Calculated properties

A Te_P center in Al2 Bi1 P1 (I-42d, #122) (1 in 8) was studied in PBEsol, where its ΔE_sub equals 1.10 eV.
Within r2SCAN+rVV10, a Cl_O center in Ba2 Mo1 O6 Ti1 (I4/mmm, #139) (1 in 18) (remark: doubtful: it includes the strain energy of another functional's geometry) is found to have a ΔE_sub of 3.87 eV.
An Ag_Sn center in I5 K1 Sn2 (Fmmm, #69) (1 in 8) was studied in AM05 (remark: doubtful: it includes the strain energy of another functional's geometry), where its ΔE_sub equals 1.42 eV.
Within SOGGA, a Pb_Tl center in Li2 Tl1 (Cmcm, #63) (1 in 12) is found to have a ΔE_sub of -0.23 eV.
Within TM, Ga substituting for Sb in Hf2GeSb (R3m) (1 in 13) (remark: doubtful: it includes the strain energy of another functional's geometry) is found to have a ΔE_sub of 1.68 eV.
Ga substituting for Zn (site 1 of 2) in La4Zn3Si5 (P-6m2) (1 in 9) was studied in r²SCAN, where its ΔE_sub equals -0.46 eV.
In substituting for Al in Hf3Rh2Al3 (P-62m) (1 in 9) was studied in MACE-MPA-0 (machine-learned potential), where its ΔE_sub equals 0.31 eV.
Within GAM, a Cl_S center in S1 Se3 Zn4 (P-43m, #215) (1 in 4) is found to have a ΔE_sub of 0.71 eV.
Within r2SCAN+rVV10, Ba substituting for Mg in MgC2 (P42/mnm) (1 in 8) (remark: doubtful: it includes the strain energy of another functional's geometry) is found to have a ΔE_sub of 1.03 eV.
Within LDA, a P_As center in As1 K1 Zn1 (P-6m2, #187) (1 in 12) (remark: doubtful: it includes the strain energy of another functional's geometry) is found to have a ΔE_sub of -0.03 eV.
A Mg_Ag center in Ag2 Ca5 Cd1 (Fmmm, #69) (1 in 8) was studied in r2SCAN+SOC (remark: doubtful: it includes the strain energy of another functional's geometry), where its ΔE_sub equals 0.88 eV.
A Ca_Na center in H6 La1 Na1 Os1 (F-43m, #216) (1 in 8) was studied in PBEsol, where its ΔE_sub equals -0.38 eV.